Simulation summary

At the DFT-LDA level, the (001) surface of B33 ZrNi [Cmcm] (10.0 Å film) shows an electronic DOS in a window of about ±0.2 eV centered on the Fermi energy of 0.860 states/eV per atom. At the DFT-LDA level, Pt₄GeSi [C2/m] shows an electronic DOS in a window of about ±0.2 eV centered on the Fermi energy of 0.250 states/eV per atom. At the DFT (PBE) level, FeMoSi₂ [P2₁] shows an electronic DOS in a window of about ±0.2 eV centered on the Fermi energy of 0.763 states/eV per atom, a spin polarization near EF of 3.75 % and a largest local magnetic moment (spin contribution) of 0.477 μ_B. At the r2SCAN meta-GGA level, the (11-20) surface of AuCu [P-6m2] (5.7 Å film) shows an electronic DOS in a window of about ±0.2 eV centered on the Fermi energy of 0.336 states/eV per atom. According to DFT (PBE), In₂AlAsSb₂ [P3m1] has an electronic DOS in a window of about ±0.2 eV centered on the Fermi energy of 0.039 states/eV per atom. At the DFT (PBE) level, Heusler Co2MnGa [Fm-3m] (remark: doubtful) shows an electronic DOS in a window of about ±0.2 eV centered on the Fermi energy of 0.634 states/eV per atom and a spin polarization near EF of 57.23 %. At the PBE+D3(BJ) level, Cr2MoS6 [C2/m] shows an electronic DOS in a window of about ±0.2 eV centered on the Fermi energy of 0.497 states/eV per atom, a spin polarization near EF of 31.73 % and a largest local magnetic moment (spin contribution) of 1.293 μ_B. According to DFT (PBEsol), PbSn [R3̄m] has an electronic DOS in a window of about ±0.2 eV centered on the Fermi energy of 0.523 states/eV per atom and a Fermi velocity averaged over the Fermi surface of 13.29 10⁵ m/s. According to DFT (PBE), LaCu₂Sn₂ [P4/nmm] (remark: doubtful) has an electronic DOS in a window of about ±0.2 eV centered on the Fermi energy of 0.357 states/eV per atom. At the DFT (PBE) level, TiVC₂(112̄0) [R3̄m] (7.5 Å thick film) shows an electronic DOS in a window of about ±0.2 eV centered on the Fermi energy of 0.362 states/eV per atom. At the DFT (PBEsol) level, 4H-metallic silver(0001) [P6₃/mmc] (4.8 Å thick film) (remark: doubtful) shows an electronic DOS in a window of about ±0.2 eV centered on the Fermi energy of 0.301 states/eV per atom. At the RPBE level, rutile vanadium(IV) oxide(100) [P4₂/mnm] (9.1 Å thick film) shows an electronic DOS in a window of about ±0.2 eV centered on the Fermi energy of 0.378 states/eV per atom, a spin polarization near EF of 99.64 % and a largest local magnetic moment (spin contribution) of 1.345 μ_B. At the DFT (PBE) level, LaTiSi₂ [Pmn2₁] shows an electronic DOS in a window of about ±0.2 eV centered on the Fermi energy of 0.681 states/eV per atom. At the revPBE level, L12 Fe₃Ni shows an electronic DOS in a window of about ±0.2 eV centered on the Fermi energy of 1.315 states/eV per atom, a spin polarization near EF of 9.26 % and a largest local magnetic moment (spin contribution) of 1.989 μ_B. According to DFT (PBE), W₃MoSi₈(010) [Immm] (3.9 Å thick film) has an electronic DOS in a window of about ±0.2 eV centered on the Fermi energy of 1.090 states/eV per atom. At the DFT-LDA level, Ti₂CTe₂ [I4/mmm] shows an electronic DOS in a window of about ±0.2 eV centered on the Fermi energy of 0.794 states/eV per atom.